First-principles data

Bi2S3 (space group P63mc), (21-30) surface by r2SCAN+rVV10 (remark: perhaps lowered by a distortion) => surface energy γ 0.5 J/m2
HfV3O9 (space group Cc) by r2SCAN+DMFT at 600 K with no U on the anions, paramagnetic, at long wavelengths => long-wavelength refractive index from DMFT 2.40
Pb₂Se₁₁ (space group P2₁2₁2, no. 18) by HSE06 => theoretical minimum direct energy gap 1.76 eV, theoretical energy gap including spin-orbit interaction 1.64 eV
HgAg₂SiTe₄ (space group I-4, no. 82), temperature: 600, carriers: holes, doping: 19 by r2SCAN => AMSET input longitudinal modulus 63 GPa
stannite ZnAg₂GeS₄ by r2SCAN => magnetization M 0.0 μB/atom
VCaO₂ (space group R-3m, no. 166) by r2SCAN+U => magnetization M 0.0 μB/atom
Ag₃O (space group P-31m, no. 162) by r2SCAN+rVV10 => enthalpy of formation -0.1 eV atom⁻¹
RuLi₄Si (space group P4/nmm, no. 129) by r2SCAN => incompressibility 40 GPa